[r2SCAN] Sr3Lu4O9 (R32): ΔHf = -3.5 eV atom⁻¹
[r2SCAN] ordered Cd0.5Hg0.25Zn0.25Te (Amm2), copper atom occupying a zinc lattice site, 1/4 substitution (remark: doubtful): energy of substitution = 1.3 eV
[HSE06] scheelite CaWO4, strontium atom occupying a calcium lattice site, with 25% strontium: calculated largest Eg near the Fermi energy = 5.674 eV, calculated energy of the lowest unoccupied state relative to the highest occupied state = 5.674 eV
[r2SCAN] GaAl2AsSb2 (Cm), (0 1 0)-oriented surface, 8.5 Å thick layer: IP = 5.1 eV